First-principles data

SnF4(s) (I4/mmm), etch reaction SnF4(s) + 3 CH4(g) → SnF(CH3)3(g) + 3 HF(g) by HSE06-D3(BJ)//r2SCAN+rVV10 (remark: only r2SCAN+rVV10 has a lab check's verdict) -> ΔE_overall per atom removed 3.43 eV
chlorinated (-111)-oriented slab of monoclinic HfO2 with 9.2 × 10¹⁴ chlorine atoms per cm², reaction Hf* + 4 Cl* + iPrOH(g) → Hf vacancy + HfCl3(OiPr)(g) + HCl(g) at a top Hf atom (originally bonded to 4 O and 3 Cl), 1.31 nm² supercell by r2SCAN+rVV10 (remark: this method missed its lab check on which materials etch; includes the strain of a crowded layer; may include a rearrangement of the surface) -> ΔE_overall per atom removed 1.51 eV
HfF4(100) with one added HfF4 unit, reaction Hf* + 4 F* + 2 pyridine(g) → HfF4(py)2(g) (py = pyridine) at the added Hf atom (originally bonded to 6 F), 1.52 nm² cell by HSE06-D3(BJ)//r2SCAN+rVV10 (remark: not checked against measurements) -> ΔE_overall per atom removed -0.43 eV
α-AlF3(11-20), reaction Al* + 3 F* + 3 Hacac(g) → Al vacancy + Al(acac)3(g) + 3 HF(g) at a top Al atom (originally bonded to 5 F), 1.39 nm² cell by HSE06-D3(BJ)//r2SCAN+rVV10 (remark: r2SCAN+rVV10 missed its lab check on which materials etch) -> ΔE_overall per atom removed 2.74 eV
clean MgO(100) surface, reaction Mg* + 2 HCOOH(g) → Mg vacancy holding 2 H + Mg(HCOO)2(g) at a top Mg atom (originally bonded to 5 O), 1.41 nm² supercell by RPBE//r2SCAN+rVV10 (remark: r2SCAN+rVV10 missed its lab check on which materials etch) -> ΔE_overall per atom removed 0.53 eV
fluorinated m-ZrO2(-111), F areal density 18.0 × 10¹⁴ cm⁻², reaction Zr* + 4 F* + 4 CH3OH(g) → Zr vacancy + Zr(OCH3)4(g) + 4 HF(g) at a top Zr atom (originally bonded to already come out onto the surface, 6.4 Å from its site, and has 6 F), with surface reconstruction, 1.33 nm² surface cell by ωB97M-V//r2SCAN+rVV10 (remark: r2SCAN+rVV10 missed its lab check on which materials etch; the surface has many rebuilt forms, and lower ones may exist; the surface is metastable, as it has a lower form) -> ΔE_overall per atom removed 4.38 eV
ZnF2(110) with one added ZnF2 unit, reaction Zn* + 2 F* + SiCl4(g) → ZnFCl(g) + SiFCl3(g) at the added Zn atom (originally bonded to 5 F), 1.65 nm² cell by ωB97M-V//r2SCAN+rVV10 (remark: r2SCAN+rVV10 missed its lab check on which materials etch) -> ΔE_overall per atom removed 1.19 eV
GaF3(s) (R-3c), etch reaction GaF3(s) + Hacac(g) → GaF2(acac)(g) + HF(g) by ωB97M-V//r2SCAN+rVV10 (remark: only r2SCAN+rVV10 has a lab check's verdict) -> ΔE_overall per atom removed 1.64 eV